Calculations on H3SBr [R3m] (-3% uniaxial strain along [1-100]) with rVV10 (remark: doubtful: it relaxed to a cell whose proportions differ from the given one's by over 8%) yield a lowest optical phonon at the zone centre (negative if imaginary) of 120.9 cm⁻¹.
Calculations on C11b Cr₂Al [I4/mmm] ((110) biaxial strain, ε∥ = +1.6%, ε⊥ = 0) with DFT-r2SCAN yield a lowest optical phonon at the zone centre (negative if imaginary) of 214.3 cm⁻¹.
With DFT-HSE06, we obtain for Sn₂Ge₄SiC [Fmm2] (+0.8% [001] uniaxial strain) a lowest optical phonon at the zone centre (negative if imaginary) of 83.77 cm⁻¹.
With HISS, we obtain for FeCo₂Pt [P4/mmm] (remark: doubtful: it relaxed to a cell whose proportions differ from the given one's by over 8%) a lowest optical phonon at the zone centre (negative if imaginary) of 136.3 cm⁻¹.
Calculations on Fe2Pd2Al [R-3m] (on the lattice of Fe2Co2Al) with DFT-r2SCAN yield a lowest optical phonon at the zone centre (negative if imaginary) of 201.8 cm⁻¹.
Calculations on chalcopyrite ZnGeAs2 [I-42d] (-3% uniaxial strain along [100]) with SevenNet-0 (machine-learned potential) yield a lowest optical phonon at the zone centre (negative if imaginary) of 63.72 cm⁻¹.
Calculations on ε1-copper germanide ((001) in-plane biaxial strain of -1.5%) with DFT-r2SCAN yield a lowest optical phonon at the zone centre (negative if imaginary) of 96.33 cm⁻¹.
With MACE-MPA-0 (machine-learned potential), we obtain for Hf₄PbGe [I422] a lowest optical phonon at the zone centre (negative if imaginary) of 48.07 cm⁻¹.
With DFT-r2SCAN, we obtain for InAlS₂ [C2/c] a lowest optical phonon at the zone centre (negative if imaginary) of 32.96 cm⁻¹.
Calculations on Hg2Zn2S3Se [P3m1] with PET-OMat-S (machine-learned potential) yield a lowest optical phonon at the zone centre (negative if imaginary) of 24.36 cm⁻¹.
Calculations on Ga₄GeAs₂Se [I4̄2m] (keeping the Ga₄GeSb₂Se lattice) with DFT-r2SCAN yield a lowest optical phonon at the zone centre (negative if imaginary) of 78.46 cm⁻¹.
Calculations on CaAg₂GaGe [I4mm] (keeping the SrAg₂GaGe lattice) with DFT-PBEsol yield a lowest optical phonon at the zone centre (negative if imaginary) of 42.18 cm⁻¹.